Simulation summary

Si(110), with one H on each top Si atom, then modified (added HCl: 1.6 per nm²), recoil ejection of H from the surface, kick along the outward normal to the H atom, which has 1 H-Si bond to the surface and lies 1.12 Å below the highest atom, 1.25 nm² cell at 0 K, one trajectory after a recoil of 4.086 eV by r2SCAN molecular dynamics -> magnetic moment within the H's atomic spheres (at 1.95 fs) 0.00 μB, magnetic moment within the H's atomic spheres (at 4.07 fs) 0.00 μB, magnetic moment within the H's atomic spheres (at 6.24 fs) 0.00 μB, magnetic moment within the H's atomic spheres (at 10.89 fs) 0.32 μB, magnetic moment within the H's atomic spheres (at 17.52 fs) 0.36 μB, magnetic moment within the H's atomic spheres (at 27.1 fs) 0.38 μB
amorphous phase of In-Ga-Zn-O with 1:2:1 cation stoichiometry, In atom (bonded to 5 O at 2.04 to 2.20 Å), undefected host, quenched structure no. 8 by HSE06 on r2SCAN geometries (remark: such values missed their lab check, which had only other elements; a learned potential made the glass) -> quadrupole coupling C_Q of ¹¹⁵In -307 MHz
hydroxylated monoclinic ZrO₂(-111) slab carrying 4.5 bridging OH groups per square nanometer, band of the Hf-O stretch of O bonded to Hf and Zr (one mode per cell) at the reacting site after the step O-HfCl3* + H2O → O-HfCl2(OH)* + HCl (earlier: HfCl4 binds at O-H and loses Cl as HCl), cell covering 1.3 square nanometres by r2SCAN+rVV10 (remark: not checked against measurements; the product may have lower forms) -> infrared intensity (per cell, field normal to the surface) 7.5 km/mol
bare Rh(111), C atom (in CH2O; bonded to 2 H and O, and to Rh of the surface) of the adsorbed product of the step OMe* → H2C=O* + H* (earlier: OMe is adsorbed alone), coverage 1.01 per nm² by r2SCAN+rVV10 (remark: the product may have lower forms) -> bond length C-H 1.09 Å, bond length C-O 1.38 Å, bond length C-Rh (to the surface) 2.06 Å, height above the adsorbate-free surface's top heavy atom 2.0 Å
carbon-doped GaAlAs₂ (P-4m2) containing 3.4×10²⁰ cm⁻³ of substitutional C_As (1.56% of that sublattice), ordered alloy, periodically repeated neutral dopants, lattice constants fixed at the undoped r2SCAN values, no SOC by r2SCAN meta-GGA (remark: not checked against measurements) -> band velocity relative to the undoped band's (corrected for the array's band folding, at the Fermi surface) 0.98, spectral weight kept by the unfolded band (at the Fermi surface) 98 %, share of the band on C (at the Fermi surface) 0.9 %, share of the band on the replaced atom before doping (at the Fermi surface) 1.2 %
orthorhombic ZrSi₂ (Cmcm), vacancy-mediated Si self-diffusion, self-diffusion, c shortest and b longest axis (c < a < b), element-rich conditions fixed by the pure elements or spontaneous vacancies, secondary phases disregarded by RPBE on r2SCAN geometries (remark: the same calculation in r2SCAN missed its lab check; diffusion in real samples may be far faster) -> activation energy of diffusion with equilibrium vacancies (Zr-rich) 1.17 eV, activation energy of diffusion with equilibrium vacancies (Si-rich) 2.00 eV
magnesium-doped InAlP₂ (P-4m2) containing 6.8×10²⁰ cm⁻³ of substitutional Mg_Al (6.25% of that sublattice), ordered alloy, periodically repeated neutral dopants, lattice constants fixed at the undoped r2SCAN values, no SOC by r2SCAN meta-GGA (remark: the same calculation in HSE06 missed its lab check) -> calculated change in the band gap (undoped host with as many holes in jellium) 0.028 eV, optical effective mass (undoped host with as many holes in jellium) 0.666 m_e, unscreened plasma energy (undoped host with as many holes in jellium) 1.19 eV
cubic Al₃Sc (Pm-3m), Sc-site Cd, chemical-potential range limited by precipitation of the pure elements or by vacancies forming spontaneously, without other compounds as competing phases by optB86b-vdW on r2SCAN geometries (remark: not checked against measurements) -> solution energy (Al-rich, Cd from bulk Cd) 1.39 eV, solution energy (Sc-rich, Cd from bulk Cd) 3.31 eV